Q: What does HSE06@PBE give for orthorhombic Ca₂Si (shear strain of +1.8% between the [100] and [010] directions)?
A: The calculated lowest direct bandgap is 0.675 eV.
Experimentally, unstrained Ca2Si (Pnma) has a band gap of 0.9 eV (298 K, from conductivity slope or optical absorption edge, not stated which).

Task: estimate the DFT-r2SCAN result for Cd₃BiNAs₂ in No. 187 (at 6 GPa).
Answer: D(E) averaged from about 0.2 eV below to about 0.2 eV above EF 0.156 states/eV per atom

Task: estimate the DFT-PBE result for ordered Mg₀.₁₂₅Hg₀.₈₇₅O in No. 156.
Answer: formation energy per atom -0.46 eV atom⁻¹

Task: estimate the DFT-r2SCAN result for Ge₂V₂Te₅ in No. 164.
Answer: D(E) averaged from about 0.2 eV below to about 0.2 eV above EF 0.641 states/eV per atom, spin polarization near the Fermi level 90.36 % and largest local magnetic moment (spin contribution) 2.252 μ_B

Task: estimate the DFT-PBEsol result for NaLiFe₂As₂ in No. 99.
Answer: D(E) averaged from about 0.2 eV below to about 0.2 eV above EF 0.557 states/eV per atom

Task: estimate the GFN1-xTB (tight binding) result for WMo₂VS₈ in No. 44 (shear strain of +1.5% between the [001] and [010] directions) (remark: doubtful: it relaxed to a cell whose proportions differ from the given one's by over 8%).
Answer: D(E) averaged from about 0.4 eV below to about 0.4 eV above EF 0.393 states/eV per atom, strain energy per atom 0.062 meV per atom and τ 0.072 GPa

Q: What does DFT-PBE give for BaBiO3 in Pm-3m (started as Pm-3m)?
A: The calculated band-gap energy is 0.00 eV.

Task: estimate the PBE+D3(BJ) result for In₈TeS₃Se₄ in No. 156 (-2% [11̄00] uniaxial strain).
Answer: strain energy per atom 2.036 meV per atom and σ_uniaxial (tensile > 0) -1.104 GPa

Task: estimate the DFT-r2SCAN result for CsCl-type LiAg in No. 221.
Answer: Voigt-Reuss-Hill Poisson ratio ν_VRH 0.363

Task: estimate the r2SCAN+rVV10 result for CrWN2 in P-6m2 (-1.5% biaxial strain in the (0001) plane).
Answer: calculated band-gap energy 0.00 eV

Task: estimate the rev-vdW-DF2 result for MoTiN2 in P4/mmm.
Answer: θD from the mean sound velocity 640.9 K

Q: What does TPSS give for orthorhombic SrH₂ (ε_biax = -2.4% in the (001) plane)?
A: The electron effective mass is 0.59 m0.

Q: What does DFT-PBEsol give for PtCo₉Al₂ in No. 164 (at 2.5 GPa)?
A: The D(E) averaged from about 0.4 eV below to about 0.4 eV above EF is 1.133 states/eV per atom, the spin polarization near the Fermi level is -61.86 % and the largest local magnetic moment (spin contribution) is 1.769 μ_B.

Task: estimate the vdW-DF-cx result for Cu₂ZnTiS₄ in No. 121.
Answer: calculated lowest direct bandgap 0.867 eV

Task: estimate the PBE+U result for Ag2MnVF7 in Imma.
Answer: largest local magnetic moment (spin contribution) 4.670 μ_B

Task: estimate the DFT-PBEsol result for Mo₄MnFeB₄ in No. 83 (under biaxial strain of +3% in the (001) plane, other dimensions fixed).
Answer: magnetization M 0.42 μB/atom